Computed values

Compound & Space group & experiment & Theory & E$_{f}$ [eV/atom] \\
\hline
scandium tantalum nitride (Sc$_{3}$TaN$_{4}$) & P6$_{3}$/mmc, No. 194 & - & r²SCAN & -2.03 \\
terbium beryllium germanide (TbBeGe) & P6$_{3}$/mmc, No. 194 & - & r²SCAN & -0.76 \\
hafnium thallium carbide (Hf$_{2}$TlC) & R$\bar{3}$m, No. 166 & - & r²SCAN & -0.70 \\
Na2Si2O5 & I41 & Na2Si2O5 (phase not stated): formation enthalpy -2473.6 kJ/mol, or -2.8486 eV/atom (298 K) & r²SCAN & -2.69 \\
Au3MoTe3 & Pm & - & GGA-PBEsol & 0.00 \\
ZnInAl$_{3}$As$_{4}$Se & R3m, No. 160 & - & HSE & -0.59 \\
Al2WCl2 & I4/mmm & - & r²SCAN & -0.50 \\
titanium molybdenum nitride (TiMo$_{4}$N$_{3}$) & Cccm, No. 66 & - & DFT-LDA & -0.91 \\